Computed values

According to an independent-particle absorption spectrum (r2SCAN, shifted to HSE06's gap), orthorhombic TlAgS (#63) (gap: HSE06, wavelength: 589, thickness: 500) has a calculated absorption onset relative to the band gap of 0.27 eV, an index of refraction at 589 nm of 3.72 and a birefringence at 589 nm of 0.226.
According to an independent-particle absorption spectrum (r2SCAN, shifted to HSE06's gap), LiAl(SO4)2 (P-4) (gap: HSE06, wavelength: 589, thickness: 500) has a calculated absorption onset relative to the band gap of 1.25 eV, a spread of the absorption onset energy E_onset between polarisations of 0.02 eV, an abs. coeff. (589 nm) of 0.00 per μm, a theoretical maximum solar cell efficiency for a film 500 nm thick of 0.0 %, an index of refraction at 589 nm of 1.48 and a birefringence at 589 nm of 0.010.
According to an independent-particle absorption spectrum (r2SCAN, shifted to HSE06's gap), cubic CaLu2O4 (#227) (gap: HSE06, wavelength: 589, thickness: 500) has a calculated absorption onset relative to the band gap of 0.10 eV, a spread of the absorption onset energy E_onset between polarisations of 0.00 eV, an abs. coeff. (589 nm) of 0.00 per μm, a theoretical maximum solar cell efficiency for a film 500 nm thick of 0.0 %, an index of refraction at 589 nm of 1.89 and a birefringence at 589 nm of 0.000.
According to an independent-particle absorption spectrum (r2SCAN+rVV10, shifted to G0W0's gap), spinel MgIn2Se4 (gap: G0W0, wavelength: 589, thickness: 500) has a calculated absorption onset relative to the band gap of 0.42 eV, an index of refraction at 589 nm of 2.80 and a birefringence at 589 nm of 0.000.
According to an independent-particle absorption spectrum (r2SCAN, shifted to HSE06's gap), RbLi2P (Pmmn) (gap: HSE06, wavelength: 589, thickness: 500) has a calculated absorption onset relative to the band gap of 0.54 eV, an index of refraction at 589 nm of 2.63 and a birefringence at 589 nm of 0.318.
According to an independent-particle absorption spectrum (r2SCAN+rVV10, shifted to HSE06's gap), monoclinic MoO3 (#6) (gap: HSE06, wavelength: 589, thickness: 500) has a calculated absorption onset relative to the band gap of 2.12 eV, an index of refraction at 589 nm of 2.42 and a birefringence at 589 nm of 0.118. Measurements on MoO3 (Pnma) find a refractive index of 2.3.
At the an independent-particle absorption spectrum (r2SCAN, shifted to HSE06's gap) level, hexagonal NaCuS (#194) (gap: HSE06, wavelength: 589, thickness: 500) shows a calculated absorption onset relative to the band gap of 0.01 eV, a spread of the absorption onset energy E_onset between polarisations of 2.66 eV, an abs. coeff. (589 nm) of 5.19 per μm, a theoretical maximum solar cell efficiency for a film 500 nm thick of 31.0 %, an index of refraction at 589 nm of 2.51 and a birefringence at 589 nm of 0.482.
According to an independent-particle absorption spectrum (r2SCAN, shifted to HSE06's gap), monoclinic Cs2InAlH6 (#12) (gap: HSE06, wavelength: 589, thickness: 500) has a calculated absorption onset relative to the band gap of 0.00 eV, a spread of the absorption onset energy E_onset between polarisations of 2.01 eV, an abs. coeff. (589 nm) of 10.51 per μm, a theoretical maximum solar cell efficiency for a film 500 nm thick of 32.2 %, an index of refraction at 589 nm of 1.91 and a birefringence at 589 nm of 0.336.
At the an independent-particle absorption spectrum (r2SCAN+rVV10, shifted to HSE06's gap) level, AgCoS2 (R-3m) (gap: HSE06, wavelength: 2000, thickness: 500) shows a calculated absorption onset relative to the band gap of 1.23 eV and a spread of the absorption onset energy E_onset between polarisations of 0.00 eV.
According to an independent-particle absorption spectrum (r2SCAN+rVV10, shifted to HSE06's gap), monoclinic PdSeS (#4) (gap: HSE06, wavelength: 2000, thickness: 500) has a calculated absorption onset relative to the band gap of 0.39 eV, a spread of the absorption onset energy E_onset between polarisations of 0.46 eV, an abs. coeff. (2000 nm) of 0.00 per μm, a theoretical maximum solar cell efficiency for a film 500 nm thick of 20.2 %, an index of refraction at 2000 nm of 3.38 and a birefringence at 2000 nm of 0.938.
According to an independent-particle absorption spectrum (r2SCAN+rVV10, shifted to HSE06's gap), MoTeSe (P-6m2) (gap: HSE06, wavelength: 589, thickness: 500) has a calculated absorption onset relative to the band gap of 0.70 eV, a spread of the absorption onset energy E_onset between polarisations of 0.26 eV, an abs. coeff. (589 nm) of 19.23 per μm, a theoretical maximum solar cell efficiency for a film 500 nm thick of 15.0 %, an index of refraction at 589 nm of 4.42 and a birefringence at 589 nm of 0.748.
At the r2SCAN level, orthorhombic KVMoO6 (#62) (gap: own, wavelength: 589, thickness: 500) shows a calculated absorption onset relative to the band gap of 0.01 eV, a calculated Kane parameter Ep for the transition across the lowest direct bandgap of 0.00 eV, an index of refraction at 589 nm of 2.28 and a birefringence at 589 nm of 0.138.